Simulation summary

r2SCAN+rVV10 run on SnCl4 adsorbed on amorphous SiO2 with 4.1 OH per nm², coverage 0.69 per nm², intact (remark: one small patch, and a learned potential made the glass; the surface is metastable, as it has a lower form) finished: net charge of the adsorbed species by Bader partitioning = 0.02 e, vacuum energy level shift on adsorption = 0.05 eV
rev-vdW-DF2 run on NH₃(ads) on O-precovered Ir(111) with an O areal density of 7.8 × 10^14 cm⁻², 1.03 nm² cell finished: net charge of the adsorbed species by Bader analysis = 0.27 e, adsorption-induced work function change = -0.92 eV, maximum harmonic vibrational wavenumber of the adsorbate = 3406 cm-1
rev-vdW-DF2 run on CCHCCO/Ru(101̄1) adsorption system finished: net charge of the adsorbed species by Bader analysis = -1.04 e, work function shift on adsorption at 1 adsorbate per 0.93 nm² = 0.25 eV, maximum harmonic vibrational wavenumber of the adsorbate = 3008 cm-1
r2SCAN+rVV10 run on Zr(NMe2)4 adsorbed on bare Si(100), with buckled dimers (p(2×2)), coverage 0.85 per nm², intact finished: net charge of the adsorbed species by Bader partitioning = -0.37 e, vacuum energy level shift on adsorption = -1.45 eV
rev-vdW-DF2 run on flake-C10 adsorbed on Mo(321), flake-C10: two fused rings of six bare carbon atoms finished: net charge of the adsorbed species by Bader analysis = -4.07 e, work function shift on adsorption at 1 adsorbate per 1.67 nm² = 0.11 eV, maximum harmonic vibrational wavenumber of the adsorbate = 1168 cm-1
r2SCAN+rVV10 run on NH₃ on Si₀.₅Ge₀.₅(100) whose Si–Ge dimers carry OH on Si and H on Ge, alternating sides along the row, coverage 0.82 per nm², intact (remark: one random arrangement of the alloy) finished: net charge of the adsorbed species by Bader partitioning = 0.07 e, vacuum energy level shift on adsorption = -0.29 eV
r2SCAN+rVV10 run on NEt3 adsorbed on bare α-MoO3(010), coverage 0.77 per nm², intact (remark: the gap nearly closes, so it's sensitive to the cell and method) finished: net charge of the adsorbed species by Bader partitioning = 0.65 e, vacuum energy level shift on adsorption = -1.87 eV, magnitude of the net Hirshfeld spin moment on the adsorbate = 0.64 μ_B
r2SCAN+rVV10 run on atomic N adsorbed on bare hexagonal La2O3(0001), coverage 0.83 per nm² (remark: a bond of the surface opens) finished: net charge of the adsorbed species by Bader partitioning = -0.64 e, vacuum energy level shift on adsorption = 0.23 eV, magnitude of the net Hirshfeld spin moment on the adsorbate = 0.52 μ_B
r2SCAN+rVV10 run on adsorbed C₂H₄ on rutile TiO₂(110) after chlorination to 2.6 terminal plus 2.6 bridging Cl per nm², coverage 0.87 per nm², intact finished: net charge of the adsorbed species by Bader partitioning = 0.05 e, vacuum energy level shift on adsorption = -0.16 eV
rev-vdW-DF2 run on Rh(acac)3 adsorbed on Rh(111) precovered with 5.7 CO per nm², 1.57 nm² cell, acac: acetylacetonate finished: net charge of the adsorbed species by Bader analysis = -0.23 e, adsorption-induced work function change = -1.98 eV, maximum harmonic vibrational wavenumber of the adsorbate = 3117 cm-1
rev-vdW-DF2 run on Al(C2H5)I adsorbed on Al-terminated Al3Ti(110) finished: net charge of the adsorbed species by Bader analysis = -0.50 e, work function shift on adsorption at 1 adsorbate per 1.4 nm² = 0.12 eV, maximum harmonic vibrational wavenumber of the adsorbate = 2980 cm-1
r2SCAN+rVV10 run on Al(NMe2)3 adsorbed on β-Si3N4(0001) with 6.0 NH2 and 6.0 NH per nm², coverage 0.67 per nm², intact finished: net charge of the adsorbed species by Bader partitioning = -0.01 e, vacuum energy level shift on adsorption = 0.93 eV
r2SCAN+rVV10 run on atomic O adsorbed on amorphous Al2O3 with 7.2 F per nm², coverage 0.90 per nm² (remark: one small patch, and a learned potential made the glass; the surface is metastable, as it has a lower form; a bond of the surface opens) finished: net charge of the adsorbed species by Bader partitioning = -0.76 e, vacuum energy level shift on adsorption = 0.12 eV, magnitude of the net Hirshfeld spin moment on the adsorbate = 0.00 μ_B
rev-vdW-DF2 run on atomic H adsorbed on Al/Ni-terminated NiAl(110) precovered with 8.5 CH3 per nm², 0.94 nm² cell finished: net charge of the adsorbed species by Bader analysis = -0.41 e, adsorption-induced work function change = 0.03 eV, maximum harmonic vibrational wavenumber of the adsorbate = 1317 cm-1
r2SCAN+rVV10 run on AlEt3 adsorbed on bare C54-TiSi2(001), coverage 0.64 per nm², intact (remark: the thin slab distorts; the surface is metastable, as it has a lower form) finished: net charge of the adsorbed species by Bader partitioning = -0.12 e, work function change upon adsorption = -0.19 eV
r2SCAN+rVV10 run on SiMe3Cl adsorbed on Ge(100)-(2×1), with one OH and one H on each dimer, and every OH on the same side of the row, coverage 0.78 per nm², intact (remark: at best metastable, as a reacted form is lower in r2SCAN+rVV10) finished: net charge of the adsorbed species by Bader partitioning = 0.02 e, vacuum energy level shift on adsorption = -0.27 eV
r2SCAN+rVV10 run on AlCl₃ adsorbed on amorphous HfO₂ with 6.7 F per nm², coverage 0.84 per nm², intact (remark: one small patch, and a learned potential made the glass; the surface is metastable, as it has a lower form) finished: net charge of the adsorbed species by Bader partitioning = 0.13 e, vacuum energy level shift on adsorption = 0.06 eV
rev-vdW-DF2 run on CH₃CHCH/Cu(111) adsorption system finished: net charge of the adsorbed species by Bader analysis = -0.35 e, work function shift on adsorption at 1 adsorbate per 0.9 nm² = -0.65 eV, maximum harmonic vibrational wavenumber of the adsorbate = 3017 cm-1
rev-vdW-DF2 run on CH3C(CH2)CH2 adsorbed on Si-terminated Mo3Si(110) finished: net charge of the adsorbed species by Bader analysis = -0.58 e, work function shift on adsorption at 1 adsorbate per 1.35 nm² = -0.48 eV, maximum harmonic vibrational wavenumber of the adsorbate = 3127 cm-1
rev-vdW-DF2 run on Ta(NH2)Cp(CO)3 adsorbed on N-terminated ε-TaN(10-11) finished: net charge of the adsorbed species by Bader analysis = -2.30 e, work function shift on adsorption at 1 adsorbate per 1.96 nm² = -0.36 eV, maximum harmonic vibrational wavenumber of the adsorbate = 3451 cm-1
rev-vdW-DF2 run on SiFN(CH3)2 adsorbed on Si-terminated CoSi2(111) finished: net charge of the adsorbed species by Bader analysis = -0.08 e, work function shift on adsorption at 1 adsorbate per 1.12 nm² = -0.84 eV, maximum harmonic vibrational wavenumber of the adsorbate = 3031 cm-1
r2SCAN+rVV10 run on GaMe3 adsorbed on TiN(111), with a full layer of O in the places of the next N, and H on one O in three, coverage 1.08 per nm², intact (remark: an idealized termination) finished: net charge of the adsorbed species by Bader partitioning = 0.01 e, work function change upon adsorption = 0.65 eV